According to r²SCAN, an Ir dopant on a Bi site in Aurivillius-phase SrBi2Ta2O9 [Cmc2_1] has a net atomic charge of Ir from Bader analysis, defect charge state +6 of 2.49 e, a net atomic charge of Ir from Bader analysis, defect charge state +2 of 1.96 e, a net atomic charge of Ir from Bader analysis, defect charge state +1 of 1.75 e, a net atomic charge of Ir from Bader analysis, defect charge state 0 of 1.45 e, a net atomic charge of Ir from Bader analysis, defect charge state -1 of 1.01 e and a net atomic charge of Ir from Bader analysis, defect charge state -2 of 0.67 e.